First-principles data

freestanding ZrO<sub>2</sub> membrane with (-111) faces and 6 cation layers, derived from the monoclinic P21/c polymorph, bare, doped with 1 Sn for Zr per 44 Å² cell, dopants in the outermost cation layer / r²SCAN on r²SCAN+rVV10 geometries (remark: not checked against measurements) / solution energy (taking up rutile SnO2 and giving off monoclinic ZrO2) 0.241 eV per Sn / change on doping in the vacuum-level step (face near the dopants minus far face) 0.06 eV